Compound	Space group	Method	Result
AlAg	Pmmn	r2SCAN meta-GGA	ρλ product along the least favorable axis 16.8 ×10⁻¹⁶ Ω m²
Pt8Zn2Si	C2/m	r2SCAN meta-GGA	ρλ product along the least favorable axis 18.3 ×10⁻¹⁶ Ω m²
Ga4RhHf	Cmcm	r2SCAN meta-GGA	ρλ product along the least favorable axis 30.3 ×10⁻¹⁶ Ω m²
NiFe2ScC	P4/mmm	r2SCAN meta-GGA	ρλ product along the least favorable axis 36.0 ×10⁻¹⁶ Ω m²
Ni4LaSb2	P4_2/mnm	r2SCAN meta-GGA	ρλ product along the least favorable axis 17.3 ×10⁻¹⁶ Ω m²
NiSr2As3	Fmmm	r2SCAN meta-GGA	ρλ product along the least favorable axis 110 ×10⁻¹⁶ Ω m²
Pt9Ti2Sc	P4/mmm	r2SCAN meta-GGA	ρλ product along the least favorable axis 29.5 ×10⁻¹⁶ Ω m²
InCu5	P4/mmm	r2SCAN meta-GGA	ρλ product along the least favorable axis 8.37 ×10⁻¹⁶ Ω m²
Ti6AuAl5	P2/m	r2SCAN meta-GGA	ρλ product along the least favorable axis 29.2 ×10⁻¹⁶ Ω m²
Ni4W	I4/m	r2SCAN meta-GGA	ρλ product along the least favorable axis 15.3 ×10⁻¹⁶ Ω m²
Sn2IrLa5	Pbam	r2SCAN meta-GGA	ρλ product along the least favorable axis 50.6 ×10⁻¹⁶ Ω m²
In5Rh2La	Immm	r2SCAN meta-GGA	ρλ product along the least favorable axis 24.3 ×10⁻¹⁶ Ω m²
SnIn3Rh4	I4/mmm	r2SCAN meta-GGA	ρλ product along the least favorable axis 18.1 ×10⁻¹⁶ Ω m²
Mn3Ta	R-3m	r2SCAN meta-GGA	ρλ product along the least favorable axis 34.1 ×10⁻¹⁶ Ω m²
SnMoTi2	Cmcm	r2SCAN meta-GGA	ρλ product along the least favorable axis 41.9 ×10⁻¹⁶ Ω m²
Y2GeSe	I4_1/amd	r2SCAN+rVV10	ρλ product along the least favorable axis 84.5 ×10⁻¹⁶ Ω m²
Ti5NiSb2	I4/mcm	r2SCAN meta-GGA	ρλ product along the least favorable axis 32.1 ×10⁻¹⁶ Ω m²; charge-current spin polarization P_j 1 %
Bi4Mg2ScBa2	C2/m	r2SCAN+rVV10	ρλ product along the least favorable axis 328 ×10⁻¹⁶ Ω m²
Ti4Ga2AlGe5	I-4m2	r2SCAN meta-GGA	ρλ product along the least favorable axis 119 ×10⁻¹⁶ Ω m²
La4ScZn5	P4/mmm	r2SCAN meta-GGA	ρλ product along the least favorable axis 50.5 ×10⁻¹⁶ Ω m²; charge-current spin polarization P_j -12 %
gold diantimonide (AuSb2)	P-3m1	r2SCAN+rVV10	ρλ product along the least favorable axis 8.44 ×10⁻¹⁶ Ω m²
Al8MgY3	P3m1	r2SCAN meta-GGA	ρλ product along the least favorable axis 20.9 ×10⁻¹⁶ Ω m²
PtRh2W2	C2/c	r2SCAN meta-GGA	ρλ product along the least favorable axis 18.3 ×10⁻¹⁶ Ω m²
Ir3Zr2Y	P4/mmm	r2SCAN meta-GGA	ρλ product along the least favorable axis 13.2 ×10⁻¹⁶ Ω m²
Al3Ga2Mg2	C2/m	r2SCAN meta-GGA	ρλ product along the least favorable axis 18.0 ×10⁻¹⁶ Ω m²
Zr2Pd3Si4	Cmce	r2SCAN meta-GGA	ρλ product along the least favorable axis 37.4 ×10⁻¹⁶ Ω m²
Fe3MnP2	Pm	r2SCAN meta-GGA	ρλ product along the least favorable axis 26.5 ×10⁻¹⁶ Ω m²; charge-current spin polarization P_j 55 %
GaRu3Ti2	P4/mmm	r2SCAN meta-GGA	ρλ product along the least favorable axis 15.0 ×10⁻¹⁶ Ω m²
RuY3Si3	Pnma	r2SCAN meta-GGA	ρλ product along the least favorable axis 80.4 ×10⁻¹⁶ Ω m²
Mo3N2	R-3m	r2SCAN meta-GGA	ρλ product along the least favorable axis 11.9 ×10⁻¹⁶ Ω m²
SnZn	P6_3/mmc	r2SCAN meta-GGA	ρλ product along the least favorable axis 9.39 ×10⁻¹⁶ Ω m²
Sn4RhS8	R-3m	r2SCAN meta-GGA	ρλ product along the least favorable axis 42.6 ×10⁻¹⁶ Ω m²; charge-current spin polarization P_j 42 %